Computed values

* Ag4BaTeSe2 (R-3m): r2SCAN+rVV10 E_f -0.64 eV per atom
* FeSr4Se5 (P4/nmm): r²SCAN E_f -1.92 eV per atom
* PtMn2O6 (P4_2/mnm): r2SCAN+U E_f -1.46 eV per atom
* Hg3AsSe4Cl (P6_3mc): rev-vdW-DF2 E_f -0.26 eV per atom
* SrGe2O5 (C2/c): HSE06 E_f -2.11 eV per atom
* Mn2SbO6 (P4_2/mnm): r2SCAN+rVV10 E_f -1.93 eV per atom
* VCs2S3 (Cmcm): r2SCAN+rVV10 E_f -1.41 eV per atom
* In7Pt2U (I4/mmm): r²SCAN E_f -0.50 eV per atom
* Ba3InB9O18 (P63/m): r2SCAN+rVV10 E_f -2.80 eV per atom
* Co8Ge (R-3): r²SCAN E_f 0.01 eV per atom
* ThCdF6 (P2_1/m): r²SCAN E_f -3.71 eV per atom
* monoclinic NbAlO4 (C2/m): r²SCAN E_f -3.09 eV per atom
* Rb2O7Cl (P2_1/m): r²SCAN E_f -0.70 eV per atom
* LuScAl2O6 (Pmc21): GGA-PBE E_f -3.23 eV per atom
* Ir3CeB (Pm-3m): GGA-PBE E_f -0.55 eV per atom
* YTh2SiN5 (Ccce): r²SCAN E_f -1.76 eV per atom
* C2N2Cl2 (R-3m): r2SCAN+D4 E_f 0.42 eV per atom
* Cu4NaAs2 (P-3m1): r²SCAN E_f -0.16 eV per atom
* PbV3O10P (P1): r2SCAN+U E_f -2.33 eV per atom
* LiYZnO3 (P3m1): HSE06 E_f -2.47 eV per atom
* V2Li7O4F7 (C2): r2SCAN+U E_f -2.88 eV per atom
* Li2CaCO4 (I-42m): r²SCAN E_f -2.22 eV per atom
* AgBa2NaH6 (Fm-3m): r²SCAN E_f -0.39 eV per atom
* double perovskite Ba2NaIO6: r²SCAN E_f -2.04 eV per atom
* AuPd2CaSb (P4/nmm): r²SCAN E_f -0.64 eV per atom
* MgTi10H8 (I4/mmm): GGA-PBE E_f -0.26 eV per atom
* TlF (F-43m): GGA-PBE E_f -1.67 eV per atom [lab value: TlF (Pbcm): formation enthalpy -312.5 kJ/mol, or -1.619 eV/atom (298 K)]
* InPt2Sr2H2 (C2/c), no spin: r²SCAN E_f -0.67 eV per atom
* SrIrO4 (P2/c): r²SCAN E_f -1.59 eV per atom
* SrCaGa2Al2 (P-6m2): r²SCAN E_f -0.44 eV per atom
* Al3Cd5B4 (P-6m2): r²SCAN E_f 0.04 eV per atom
* BeCuLi (P4/nmm): r²SCAN E_f -0.04 eV per atom